Calculated properties

Crystal; System; Theory; Remark; Result
missing O atom near the interface of amorphous HfO2 with amorphous In3GaZn2O8; 5.5 Å into the amorphous In3GaZn2O8 from interface 2, at a site bonded to 1 Ga + 1 In + 1 Zn; HISS; "one site in one model; a metastable level in HSE06; the glass itself may hold the carrier; the same calculation in HSE06 missed its lab check"; transition level above valence band of amorphous In3GaZn2O8 (+1/0) 2.80 eV
Al on In's site near the interface of amorphous Al2O3 on amorphous In3GaZn2O8; 0.1 Å into the amorphous Al2O3 from interface 1; HISS; "one site in one model; the same calculation in HSE06 missed its lab check"; transition level above valence band of amorphous In3GaZn2O8 (+2/0) 1.51 eV